First-principles data

formula; system; method; remark; result
H-passivated Si(100)-(2×1), each dimer atom bonded to one H; "reaction Si-H* + Ru(EtCp)(dmpd) → Si-Ru(EtCp)* + Hdmpd (ligand exchange on a hydrogen-ended surface; dmpd = 2,4-dimethylpentadienyl), 1.18 nm² cell"; HSE06-D3(BJ)//r2SCAN+rVV10; not checked against measurements; "activation energy from the adsorbed state 1.37 eV; saddle-point energy relative to the separated reactants 0.63 eV; reverse activation barrier measured from the adsorbed final state 1.45 eV; overall energy barrier including desorption (largest rise from any state to a later one) 1.59 eV"
SiO2(101) surface in the α-cristobalite phase with a silanol number of 4.9 OH/nm² (single silanols); etch step (*O)3SiF + NH3(g) → (*O)2SiF(NH2) + *OH (NH3 breaking the Si-O back bond), 1.63 nm² cell; HSE06-D3(BJ)//r2SCAN+rVV10 with a ωB97M-V cluster correction; "r2SCAN+rVV10 missed its lab check on barriers; a higher saddle may lie on the way"; "activation energy from the adsorbed state 1.88 eV; relative TS energy (separated reactants = 0) 1.10 eV; reverse barrier height 0.75 eV"